| Compound | Case | Functional | Remark | Result |
|---|---|---|---|---|
| In-Zn-O in the amorphous phase (In:Zn at. ratio 1:3) | O atom (bonded to 1 In and 3 Zn; 3.25 Å from the defect) (the higher in shift of 2 such) at an O vacancy holding one H (charge +1; as H on metal; the missing O was bonded to 1 In and 3 Zn; nearest metals Zn at 2.0 Å, Zn at 2.1 Å, In at 2.4 Å, Zn at 2.8 Å and Zn at 3.4 Å) | r2SCAN | not checked against measurements; a learned potential made the glass; without the cell's charged background, about 0.2 eV higher per unit of positive charge; with the core hole its sign may differ | initial-state ΔBE(O 1s) vs. the O mean in the defect-free film 0.49 eV; initial-state contribution to the O 1s binding energy shift, referenced to the same atom with no defect present 0.24 eV |
| amorphous InGaZnO4 of low density (5.24 g/cm³) | O atom (neighbours Zn at 1.96 Å (which has 4 O), In at 2.09 Å (4 O), In at 2.15 Å (5 O), Zn at 2.26 Å (4 O); 3.34 Å from the defect) at an O vacancy holding two H (charge 0; as two H on metals; the missing O was bonded to 1 In, 1 Ga and 1 Zn; nearest metals Ga at 1.7 Å, Zn at 2.0 Å, In at 2.6 Å, Zn at 3.0 Å and In at 3.6 Å) | r2SCAN | not checked against measurements; a learned potential made the glass; includes a lasting rearrangement of the glass; with the core hole its sign may differ | initial-state ΔBE(O 1s) vs. the O mean in the defect-free film 0.51 eV; initial-state contribution to the O 1s binding energy shift, referenced to the same atom with no defect present 0.64 eV |
| amorphous In-Zn oxide (In:Zn = 1:2) | O atom (bonded to 2 In and 2 Zn; 2.69 Å from the defect) at interstitial H (charge -1; as a hydroxyl; nearest metals Zn at 2.2 Å, In at 2.5 Å, Zn at 2.5 Å, Zn at 2.6 Å and Zn at 2.7 Å) | r2SCAN | not checked against measurements; a learned potential made the glass; it may ionize in a larger cell; metals trap two of the electrons, and in HSE06 such forms are almost never as stable as charge +1; includes a lasting rearrangement of the glass; without the cell's charged background, about 0.2 eV higher per unit of positive charge; with the core hole its sign may differ | initial-state ΔBE(O 1s) vs. the O mean in the defect-free film -0.21 eV; initial-state contribution to the O 1s binding energy shift, referenced to the same atom with no defect present -0.20 eV |
| In-Ga-O in the amorphous phase (In:Ga at. ratio 1:1) | O atom (bonded to 3 In; 3.27 Å from the defect) at an O vacancy (charge 0; the missing O was bonded to 3 In and 1 Ga; nearest metals Ga at 1.6 Å, In at 2.1 Å, In at 2.6 Å, In at 2.6 Å and Ga at 3.6 Å) | r2SCAN | not checked against measurements; a learned potential made the glass; with the core hole its sign may differ | initial-state ΔBE(O 1s) vs. the O mean in the defect-free film -0.90 eV; initial-state contribution to the O 1s binding energy shift, referenced to the same atom with no defect present -0.14 eV |
| In-Ga-O in the amorphous phase (In:Ga at. ratio 3:1) | O atom (bonded to 1 In and 3 Ga; 3.23 Å from the defect) at interstitial H (charge +1; as a hydroxyl; nearest metals In at 2.6 Å, Ga at 2.6 Å, Ga at 2.7 Å, In at 2.9 Å and In at 2.9 Å) | r2SCAN | not checked against measurements; a learned potential made the glass; without the cell's charged background, about 0.2 eV higher per unit of positive charge; with the core hole its sign may differ | initial-state ΔBE(O 1s) vs. the O mean in the defect-free film 0.43 eV; initial-state contribution to the O 1s binding energy shift, referenced to the same atom with no defect present 0.47 eV |
| In-Ga-O in the amorphous phase (In:Ga at. ratio 2:1) | O atom (neighbours Ga at 2.10 Å (which has 5 O), In at 2.13 Å (6 O), In at 2.15 Å (6 O), In at 2.22 Å (6 O)), pristine structure from quench run 5 | r2SCAN | not checked against measurements; a learned potential made the glass | initial-state ΔBE(O 1s) vs. the O mean in the defect-free film -0.21 eV |
| amorphous In-Ga-Zn oxide (In:Ga:Zn = 1:3:2) | O atom (bonded to 4 Zn; to 1 Ga and 3 Zn without the defect; 2.18 Å from the defect) at an O vacancy holding two H (charge +2; as one H on metal and a hydroxyl; the missing O was bonded to 2 Ga and 2 Zn; nearest metals Zn at 1.5 Å, Ga at 1.9 Å, Zn at 2.2 Å, Ga at 2.3 Å and Ga at 3.3 Å) | r2SCAN | not checked against measurements; a learned potential made the glass; without the cell's charged background, about 0.2 eV higher per unit of positive charge; with the core hole its sign may differ | initial-state ΔBE(O 1s) vs. the O mean in the defect-free film -0.88 eV; initial-state contribution to the O 1s binding energy shift, referenced to the same atom with no defect present -0.44 eV |
| In-Ga-O in the amorphous phase (In:Ga at. ratio 1:5) | O atom (bonded to 2 In and 1 Ga; 2.81 Å from the defect) at an O vacancy holding one H (charge -1; as H on metal; the missing O was bonded to 3 Ga; nearest metals Ga at 2.0 Å, Ga at 2.2 Å, Ga at 2.2 Å, Ga at 3.4 Å and In at 3.5 Å) | r2SCAN | not checked against measurements; a learned potential made the glass; it may ionize in a larger cell; metals trap two of the electrons, and in HSE06 such forms are almost never as stable as charge +1; without the cell's charged background, about 0.2 eV higher per unit of positive charge; with the core hole its sign may differ | initial-state ΔBE(O 1s) vs. the O mean in the defect-free film -0.92 eV; initial-state contribution to the O 1s binding energy shift, referenced to the same atom with no defect present -0.01 eV |
| amorphous InGaZnO_x (In/Ga/Zn molar ratio 4/1/1) | O atom (bonded to 2 In, 1 Ga and 1 Zn; 3.72 Å from the defect) at an O vacancy (charge +2; the missing O was bonded to 4 In; nearest metals In at 2.0 Å, In at 2.3 Å, In at 2.5 Å, In at 2.6 Å and In at 3.1 Å) | r2SCAN | not checked against measurements; a learned potential made the glass; includes a lasting rearrangement of the glass; without the cell's charged background, about 0.2 eV higher per unit of positive charge; with the core hole its sign may differ | initial-state ΔBE(O 1s) vs. the O mean in the defect-free film 0.36 eV; initial-state contribution to the O 1s binding energy shift, referenced to the same atom with no defect present 0.24 eV |
| amorphous InGaZnO_x (In/Ga/Zn molar ratio 1/4/1) | O atom (of a hydroxyl; neighbours Ga at 2.02 Å (which has 5 O), In at 2.17 Å (6 O), Zn at 2.23 Å (4 O); H at 0.969 Å; 0.97 Å from the defect) at interstitial H (charge -1; as a hydroxyl; nearest metals Ga at 2.5 Å, Zn at 2.7 Å, In at 2.7 Å, Ga at 3.0 Å and In at 3.0 Å) | r2SCAN | not checked against measurements; a learned potential made the glass; it may ionize in a larger cell; metals trap two of the electrons, and in HSE06 such forms are almost never as stable as charge +1; includes a lasting rearrangement of the glass; without the cell's charged background, about 0.2 eV higher per unit of positive charge; with the core hole its sign may differ | initial-state ΔBE(O 1s) vs. the O mean in the defect-free film 0.90 eV; initial-state contribution to the O 1s binding energy shift, referenced to the same atom with no defect present 0.69 eV |
| amorphous In-Ga-Zn oxide (In:Ga:Zn = 1:1:4) | O atom (bonded to 1 Ga and 2 Zn; 3.19 Å from the defect) at an O vacancy (charge 0; the missing O was bonded to 2 In and 2 Zn; nearest metals In at 1.5 Å, Zn at 1.8 Å, Zn at 2.2 Å, Ga at 3.0 Å and In at 3.1 Å) | r2SCAN | not checked against measurements; a learned potential made the glass; with the core hole its sign may differ | initial-state ΔBE(O 1s) vs. the O mean in the defect-free film -0.16 eV; initial-state contribution to the O 1s binding energy shift, referenced to the same atom with no defect present 0.07 eV |
| non-crystalline Ga₂O₃ | O atom (bonded to 3 Ga; 2.55 Å from the defect) (the lower in shift of 2 such) at an O vacancy holding one H (charge +1; as H on metal; the missing O was bonded to 3 Ga; nearest metals Ga at 1.9 Å, Ga at 2.1 Å, Ga at 2.1 Å, Ga at 3.0 Å and Ga at 3.2 Å) | r2SCAN | not checked against measurements; a learned potential made the glass; without the cell's charged background, about 0.2 eV higher per unit of positive charge; with the core hole its sign may differ | initial-state ΔBE(O 1s) vs. the O mean in the defect-free film -0.40 eV; initial-state contribution to the O 1s binding energy shift, referenced to the same atom with no defect present 0.32 eV |
| amorphous Ga-Zn oxide (Ga:Zn = 2:1) | O atom (neighbours Ga at 1.83 Å (which has 4 O), Ga at 1.90 Å (3 O), Zn at 2.09 Å (4 O); 2.79 Å from the defect) at interstitial H (charge -1; as H on metal; nearest metals Ga at 1.6 Å, Ga at 2.7 Å, Zn at 3.0 Å, Zn at 3.0 Å and Ga at 3.1 Å) | r2SCAN | not checked against measurements; a learned potential made the glass; usually not the lowest form at this charge; without the cell's charged background, about 0.2 eV higher per unit of positive charge; with the core hole its sign may differ | initial-state ΔBE(O 1s) vs. the O mean in the defect-free film 0.04 eV; initial-state contribution to the O 1s binding energy shift, referenced to the same atom with no defect present 0.69 eV |
| Ga-Zn-O in the amorphous phase (Ga:Zn at. ratio 1:1) | O atom (bonded to 1 Ga and 3 Zn; 2.72 Å from the defect) at an O vacancy holding two H (charge 0; as two H on metals; the missing O was bonded to 2 Ga and 1 Zn; nearest metals Ga at 1.7 Å, Ga at 2.0 Å, Zn at 2.4 Å, Zn at 3.0 Å and Zn at 3.3 Å) | r2SCAN | not checked against measurements; a learned potential made the glass; with the core hole its sign may differ | initial-state ΔBE(O 1s) vs. the O mean in the defect-free film 0.35 eV; initial-state contribution to the O 1s binding energy shift, referenced to the same atom with no defect present -0.04 eV |
| In-Zn-O in the amorphous phase (In:Zn at. ratio 1:5) | O atom (bonded to 1 In and 3 Zn; 2.59 Å from the defect) at interstitial H (charge -1; as H on metal; nearest metals Zn at 1.7 Å, Zn at 1.7 Å, Zn at 2.6 Å, In at 2.6 Å and In at 3.3 Å) | r2SCAN | not checked against measurements; a learned potential made the glass; usually not the lowest form at this charge; without the cell's charged background, about 0.2 eV higher per unit of positive charge; with the core hole its sign may differ | initial-state ΔBE(O 1s) vs. the O mean in the defect-free film 0.35 eV; initial-state contribution to the O 1s binding energy shift, referenced to the same atom with no defect present 0.36 eV |
| Ga-Zn-O in the amorphous phase (Ga:Zn at. ratio 5:1) | O atom (bonded to 2 Ga and 1 Zn; 2.55 Å from the defect) at an O vacancy holding one H (charge +1; as H on metal; the missing O was bonded to 3 Ga and 1 Zn; nearest metals Ga at 1.7 Å, Ga at 2.1 Å, Ga at 2.3 Å, Zn at 2.8 Å and Ga at 3.5 Å) | r2SCAN | not checked against measurements; a learned potential made the glass; without the cell's charged background, about 0.2 eV higher per unit of positive charge; with the core hole its sign may differ | initial-state ΔBE(O 1s) vs. the O mean in the defect-free film -0.07 eV; initial-state contribution to the O 1s binding energy shift, referenced to the same atom with no defect present 0.31 eV |
| amorphous In-Ga-Zn oxide (In:Ga:Zn = 3:1:2) | O atom (bonded to 1 In, 1 Ga and 2 Zn; 2.49 Å from the defect) at an O vacancy holding one H (charge -1; as H on metal; the missing O was bonded to 3 In; nearest metals In at 1.9 Å, In at 2.2 Å, In at 2.2 Å, Zn at 3.5 Å and Zn at 3.5 Å) | r2SCAN | not checked against measurements; a learned potential made the glass; it may ionize in a larger cell; metals trap two of the electrons, and in HSE06 such forms are almost never as stable as charge +1; includes a lasting rearrangement of the glass; without the cell's charged background, about 0.2 eV higher per unit of positive charge; with the core hole its sign may differ | initial-state ΔBE(O 1s) vs. the O mean in the defect-free film 0.81 eV; initial-state contribution to the O 1s binding energy shift, referenced to the same atom with no defect present 0.15 eV |
| In-Ga-O in the amorphous phase (In:Ga at. ratio 1:2) | O atom (bonded to 3 Ga; 2.99 Å from the defect) at an O vacancy holding one H (charge +1; as H on metal; the missing O was bonded to 3 Ga; nearest metals Ga at 1.9 Å, Ga at 2.3 Å, Ga at 2.7 Å, Ga at 2.9 Å and Ga at 2.9 Å) | r2SCAN | not checked against measurements; a learned potential made the glass; without the cell's charged background, about 0.2 eV higher per unit of positive charge; with the core hole its sign may differ | initial-state ΔBE(O 1s) vs. the O mean in the defect-free film 0.32 eV; initial-state contribution to the O 1s binding energy shift, referenced to the same atom with no defect present 0.13 eV |
| amorphous InGaZnO_x (In/Ga/Zn molar ratio 3/1/1) | O atom (bonded to 3 In and 1 Zn; 3.79 Å from the defect) at an O vacancy (charge 0; the missing O was bonded to 3 In and 1 Zn; nearest metals In at 1.8 Å, In at 2.1 Å, Zn at 2.4 Å, In at 2.4 Å and Ga at 2.9 Å) | r2SCAN | not checked against measurements; a learned potential made the glass; with the core hole its sign may differ | initial-state ΔBE(O 1s) vs. the O mean in the defect-free film -0.01 eV; initial-state contribution to the O 1s binding energy shift, referenced to the same atom with no defect present 0.20 eV |
| amorphous InGaZnO_x (In/Ga/Zn molar ratio 5/1/3) | O atom (bonded to 2 In and 2 Zn; to 1 In and 2 Zn without the defect; 3.80 Å from the defect) at an O vacancy holding one H (charge -1; as H on metal; the missing O was bonded to 4 In; nearest metals In at 1.7 Å, In at 1.8 Å, In at 2.2 Å, In at 2.4 Å and Zn at 3.2 Å) | r2SCAN | not checked against measurements; a learned potential made the glass; it may ionize in a larger cell; metals trap two of the electrons, and in HSE06 such forms are almost never as stable as charge +1; without the cell's charged background, about 0.2 eV higher per unit of positive charge; with the core hole its sign may differ | initial-state ΔBE(O 1s) vs. the O mean in the defect-free film -0.07 eV; initial-state contribution to the O 1s binding energy shift, referenced to the same atom with no defect present 0.28 eV |
| amorphous InGaZnO_x (In/Ga/Zn molar ratio 2/3/1) | O atom (bonded to 1 In and 2 Ga; 3.91 Å from the defect) at interstitial H (charge -1; as a hydroxyl; nearest metals Zn at 2.4 Å, Zn at 2.5 Å, In at 2.6 Å, Ga at 2.9 Å and Ga at 3.3 Å) | r2SCAN | not checked against measurements; a learned potential made the glass; metals trap two of the electrons, and in HSE06 such forms are almost never as stable as charge +1; includes a lasting rearrangement of the glass; without the cell's charged background, about 0.2 eV higher per unit of positive charge; with the core hole its sign may differ | initial-state ΔBE(O 1s) vs. the O mean in the defect-free film 0.41 eV; initial-state contribution to the O 1s binding energy shift, referenced to the same atom with no defect present -0.05 eV |
| amorphous InGaZnO_x (In/Ga/Zn molar ratio 3/2/1) | O atom (bonded to 2 In and 1 Ga; 2.43 Å from the defect) at an O vacancy holding two H (charge 0; as two H on metals; the missing O was bonded to 2 In and 2 Ga; nearest metals Ga at 1.6 Å, Ga at 1.9 Å, In at 2.9 Å, In at 3.4 Å and In at 3.5 Å) | r2SCAN | not checked against measurements; a learned potential made the glass; includes a lasting rearrangement of the glass; with the core hole its sign may differ | initial-state ΔBE(O 1s) vs. the O mean in the defect-free film 0.17 eV; initial-state contribution to the O 1s binding energy shift, referenced to the same atom with no defect present 0.70 eV |
| amorphous InGaZnO_x (In/Ga/Zn molar ratio 1/1/2) | O atom (bonded to 1 In, 1 Ga and 2 Zn; to 1 In, 1 Ga and 1 Zn without the defect; 2.58 Å from the defect) at an O vacancy holding two H (charge 0; as two H on metals; the missing O was bonded to 1 Ga and 2 Zn; nearest metals Ga at 1.9 Å, Zn at 1.9 Å, Zn at 2.1 Å, Zn at 3.1 Å and Ga at 3.3 Å) | r2SCAN | not checked against measurements; a learned potential made the glass; with the core hole its sign may differ | initial-state ΔBE(O 1s) vs. the O mean in the defect-free film -0.20 eV; initial-state contribution to the O 1s binding energy shift, referenced to the same atom with no defect present 0.02 eV |
| amorphous InGaZnO_x (In/Ga/Zn molar ratio 5/1/6) | O atom (bonded to 1 Ga and 2 Zn; 3.63 Å from the defect) at interstitial H (charge -1; as a hydroxyl; nearest metals Zn at 2.4 Å, Zn at 2.4 Å, In at 2.6 Å, In at 2.7 Å and Ga at 3.1 Å) | r2SCAN | not checked against measurements; a learned potential made the glass; it may ionize in a larger cell; metals trap two of the electrons, and in HSE06 such forms are almost never as stable as charge +1; without the cell's charged background, about 0.2 eV higher per unit of positive charge; with the core hole its sign may differ | initial-state ΔBE(O 1s) vs. the O mean in the defect-free film -0.28 eV; initial-state contribution to the O 1s binding energy shift, referenced to the same atom with no defect present 0.01 eV |
| Ga-Zn-O in the amorphous phase (Ga:Zn at. ratio 1:2) | O atom (bonded to 1 Ga and 3 Zn; 2.73 Å from the defect) at interstitial H (charge +1; as a hydroxyl; nearest metals Zn at 2.3 Å, Zn at 2.4 Å, Ga at 2.5 Å, Zn at 2.8 Å and Zn at 3.0 Å) | r2SCAN | not checked against measurements; a learned potential made the glass; without the cell's charged background, about 0.2 eV higher per unit of positive charge; with the core hole its sign may differ | initial-state ΔBE(O 1s) vs. the O mean in the defect-free film 0.36 eV; initial-state contribution to the O 1s binding energy shift, referenced to the same atom with no defect present 0.08 eV |
| In-Zn-O in the amorphous phase (In:Zn at. ratio 5:1) | O atom (bonded to 3 In; 2.61 Å from the defect) at interstitial H (charge +1; as a hydroxyl; nearest metals In at 2.4 Å, In at 2.6 Å, Zn at 2.8 Å, In at 2.8 Å and In at 2.8 Å) | r2SCAN | not checked against measurements; a learned potential made the glass; without the cell's charged background, about 0.2 eV higher per unit of positive charge; with the core hole its sign may differ | initial-state ΔBE(O 1s) vs. the O mean in the defect-free film -0.32 eV; initial-state contribution to the O 1s binding energy shift, referenced to the same atom with no defect present 0.17 eV |
| amorphous InGaZnO_x (In/Ga/Zn molar ratio 2/1/3) | O atom (bonded to 2 In and 2 Zn; 3.81 Å from the defect) at interstitial H (charge -1; as a hydroxyl; nearest metals Zn at 2.4 Å, Ga at 2.4 Å, In at 2.6 Å, In at 2.8 Å and Zn at 3.0 Å) | r2SCAN | not checked against measurements; a learned potential made the glass; metals trap two of the electrons, and in HSE06 such forms are almost never as stable as charge +1; without the cell's charged background, about 0.2 eV higher per unit of positive charge; with the core hole its sign may differ | initial-state ΔBE(O 1s) vs. the O mean in the defect-free film -0.47 eV; initial-state contribution to the O 1s binding energy shift, referenced to the same atom with no defect present -0.06 eV |
| amorphous InGaZnO_x (In/Ga/Zn molar ratio 10/1/1) | O atom (bonded to 3 In and 1 Ga; to 2 In and 1 Ga without the defect; 2.91 Å from the defect) at an O vacancy (charge +2; the missing O was bonded to 4 In; nearest metals In at 2.0 Å, In at 2.2 Å, In at 2.3 Å, In at 2.3 Å and Ga at 3.4 Å) | r2SCAN | not checked against measurements; a learned potential made the glass; without the cell's charged background, about 0.2 eV higher per unit of positive charge; with the core hole its sign may differ | initial-state ΔBE(O 1s) vs. the O mean in the defect-free film -0.12 eV; initial-state contribution to the O 1s binding energy shift, referenced to the same atom with no defect present 0.28 eV |
| amorphous InGaZnO_x (In/Ga/Zn molar ratio 1/3/6) | O atom (bonded to 1 Ga and 3 Zn; 3.83 Å from the defect) at an O vacancy (charge +2; the missing O was bonded to 1 Ga and 2 Zn; nearest metals Zn at 2.3 Å, Zn at 2.4 Å, Zn at 2.9 Å, Ga at 3.0 Å and Ga at 3.1 Å) | r2SCAN | not checked against measurements; a learned potential made the glass; includes a lasting rearrangement of the glass; without the cell's charged background, about 0.2 eV higher per unit of positive charge; with the core hole its sign may differ | initial-state ΔBE(O 1s) vs. the O mean in the defect-free film 0.05 eV; initial-state contribution to the O 1s binding energy shift, referenced to the same atom with no defect present 0.03 eV |
| amorphous InGaZnO_x (In/Ga/Zn molar ratio 2/1/2) | O atom (neighbours Zn at 1.88 Å (which has 3 O), In at 2.01 Å (4 O), In at 2.08 Å (6 O); 2.96 Å from the defect) at an O vacancy holding one H (charge +1; as H on metal; the missing O was bonded to 1 In, 1 Ga and 1 Zn; nearest metals Ga at 1.9 Å, Zn at 2.2 Å, Zn at 2.7 Å, In at 3.0 Å and Ga at 3.7 Å) | r2SCAN | not checked against measurements; a learned potential made the glass; without the cell's charged background, about 0.2 eV higher per unit of positive charge; with the core hole its sign may differ | initial-state ΔBE(O 1s) vs. the O mean in the defect-free film -0.12 eV; initial-state contribution to the O 1s binding energy shift, referenced to the same atom with no defect present 0.17 eV |
| amorphous InGaZnO_x (In/Ga/Zn molar ratio 2/1/1) | O atom (bonded to 2 In, 1 Ga and 1 Zn; 2.78 Å from the defect) at an O vacancy (charge +2; the missing O was bonded to 1 In and 2 Ga; nearest metals Ga at 1.7 Å, Ga at 2.2 Å, In at 2.3 Å, Zn at 3.1 Å and In at 3.3 Å) | r2SCAN | not checked against measurements; a learned potential made the glass; includes a lasting rearrangement of the glass; without the cell's charged background, about 0.2 eV higher per unit of positive charge; with the core hole its sign may differ | initial-state ΔBE(O 1s) vs. the O mean in the defect-free film 0.40 eV; initial-state contribution to the O 1s binding energy shift, referenced to the same atom with no defect present 0.16 eV |
| non-crystalline In₂O₃ | O atom (bonded to 4 In; 2.58 Å from the defect) at interstitial H (charge -1; as a hydroxyl; nearest metals In at 2.5 Å, In at 2.7 Å, In at 2.9 Å, In at 2.9 Å and In at 3.1 Å) | r2SCAN | not checked against measurements; a learned potential made the glass; the structure isn't a minimum in HSE06; it may ionize in a larger cell; metals trap two of the electrons, and in HSE06 such forms are almost never as stable as charge +1; without the cell's charged background, about 0.2 eV higher per unit of positive charge; with the core hole its sign may differ | initial-state ΔBE(O 1s) vs. the O mean in the defect-free film 0.24 eV; initial-state contribution to the O 1s binding energy shift, referenced to the same atom with no defect present -0.13 eV |